[r2SCAN+U+rVV10] Ni4Re2O11 in P321: shear modulus G = 28 GPa, Young's modulus (Y) = 70 GPa
[r2SCAN meta-GGA] YHf5Zr10O29Cl in P1: volume = 12.3 A^3/atom
[r2SCAN meta-GGA] FeVW4Se12 in Pm: theoretical density = 7.67 g/cm3, E_compound − E_competing phases = 55 meV per atom, cohesive energy = 4.53 eV per atom
[r2SCAN+rVV10] W2Mo7Se5S61 in P1, (001) surface, against: water: IE (semilocal DFT) = 5.92 eV, depth of the conduction band minimum below the vacuum level in semilocal DFT = 4.00 eV
[r2SCAN meta-GGA] Gd8Fe7O24 in P-1: largest site-resolved magnetic moment = 6.87 Bohr magnetons, saturation magnetisation μ_0M_s = 0.77 T, energy of the lowest non-ferromagnetic order relative to the ferromagnetic state = -89 meV per magnetic atom
[r2SCAN+rVV10] GaAlP12N22 in Pm: net spin moment = 0.00 μB per atom
[a search for hops corrected in HSE06 (with a learned potential, which alone relaxed some or all structures)] Gd5Ru2O12 in C2/m: copper interstitial migration energy along the most favorable pathway (HSE06) = 1.92 eV
[r2SCAN meta-GGA] CeTb3Se6 in R3: theoretical density = 6.05 g/cm3, E_compound − E_competing phases = 37 meV per atom
[r2SCAN meta-GGA] NaInSe2 in R-3m, (10-14) surface: surface energy per unit area = 0.27 J/m^2
[HSE06 hybrid DFT] Ge4As2Te7 in R-3m: calculated E_gap = 0.32 eV
[r2SCAN+rVV10] K15BaO(CN2)7(OH) in Cm: formation energy = -0.79 eV per atom
[r2SCAN meta-GGA] ZrCo2GaAl4 in I4/mmm, (001) surface, slab: large: meta-GGA (r2SCAN) adsorption energy for *H = -0.56 eV, meta-GGA (r2SCAN) adsorption energy for *N = -1.61 eV, hydrogen adsorption energy minus nitrogen adsorption energy with the r2SCAN meta-GGA functional = 1.05 eV
[r2SCAN meta-GGA] Hf2Ru5Ga2 in P3m1: shear modulus G = 96 GPa, Young's modulus (Y) = 250 GPa
[r2SCAN meta-GGA] barium magnesium orthosilicate in P63: theoretical density = 4.00 g/cm3, E_compound − E_competing phases = 22 meV per atom, cohesive energy = 5.99 eV per atom
[HSE06 hybrid DFT] AgCuTh2N2Se2 in Pccm: formation energy = -1.41 eV per atom
[HSE06 hybrid DFT] monoclinic terbium(III) oxide (remark: 4f levels left out): calculated E_gap = 5.48 eV [experiment: Tb2O3 (Ia-3): band gap = 3.8 eV]